Calculations on N2/t-WSi2(112) (Si-terminated) with rev-vdW-DF2 yield a ΔZPE_ads of 0.02 eV, a q_ads (Bader) of -0.04 e, a ΔWF on adsorption, 1.24 nm² per adsorbate of 0.00 eV and an ω_max of the adsorbate (harmonic) of 2334 cm^-1.
With r²SCAN, we obtain for Mo impurity at the (11-23) symmetric tilt boundary with [1-100] tilt axis in hexagonal close-packed Ru (substitutional at a Ru site 2.0 Å from the GB plane, one solute per 0.83 nm²) (remark: this method missed its lab check) an E_seg vs. substitutional solute in bulk Ru (E_seg < 0: segregation favored) of -0.08 eV.
Calculations on the etch step (*Si)2(*SiCl)Si• + HBr(g) → (*Si)2(*SiCl)SiBr + H(g) (the dangling bond taking Br from HBr) on Si(100)(2×1)-Cl, one Cl atop each dimer atom (periodic surface cell, 1.18 nm² in area) with HSE06-D3(BJ)//r²SCAN+rVV10 (remark: this method missed its lab check on barriers; semilocal DFT tends to lower or remove radicals' barriers) yield an energy barrier from the adsorbed state of 0.68 eV, a transition state energy with respect to the separated reactants of 0.36 eV, a transition-state energy relative to the adsorbed products of 0.17 eV and an E_a,overall (largest rise from any state to a later one, incl. desorption) of 0.68 eV.
With HSE06-D3(BJ)//r²SCAN+rVV10, we obtain for the reaction O-H* + SiMe3(OMe) + H2O → O-SiMe3* + MeOH + H2O (first ligand exchange) on low-cristobalite SiO2(101) with 4.9 single silanol groups per square nanometre (slab model with a 1.63 nm² lateral cell) (remark: not checked against measurements) a co-adsorption energy of the two molecules in the initial state, with negative values meaning binding of -1.60 eV, a reaction energy ΔE, separated reactants → separated products of -0.50 eV, a reaction energy for the lowest-energy site found, between separated reactants and separated products of -0.59 eV, a ΔE_rxn from the separated reactants to the adsorbed products, prior to desorption of -1.59 eV and an energy required to desorb both gaseous products of 1.09 eV.
Calculations on CFCOH on Rh(211) with rev-vdW-DF2 (remark: this method missed its lab check) yield a ΔE_ads (negative for stable adsorption) of -4.71 eV and a formation energy (gas-phase reference states: H2O, CH4, HF, H2) of 2.43 eV.
With ωB97M-V//ωB97X-D3(BJ), we obtain for gaseous Te(NHMe)2 (name: bis(methylamido)tellurium) a Te 5p weight in the excess-electron MO of the relaxed anion of 50 %, a N 2p weight in the excess-electron MO of the relaxed anion of 37 % and an RMS radius of the excess-electron orbital in the relaxed anion of 2.1 Å.
With PBEsol ΔSCF on r²SCAN+rVV10 geometries, we obtain for a surface Ta atom (bonded to 5 O; 3.6 Å below the surface's top heavy atom; one of 4 alike) of amorphous Ta2O5 with 4.7 OH groups/nm² (remark: its lab check passed, but had no case like this; one small patch, and a learned potential made the glass; the surface is metastable, as it has a lower form; less sure for a transition metal in a compound) an E_B(Ta 4f7/2) − E_B(substrate Ta 4f7/2) of -0.11 eV.
With PBEsol, we obtain for rock-salt MgO with 1 Be for Mg in 16 formula units ((111) film at +1% biaxial strain, space group Cm, pseudocubic axes a ≤ b ≤ c) (remark: not checked against measurements) a unit-cell edge length a of 4.220 Å, a b of 4.221 Å, a c-axis lattice constant of 4.221 Å, a cell volume per formula unit of 18.80 Å3 and a greatest deviation of any interaxial angle from 90° of 0.7 °.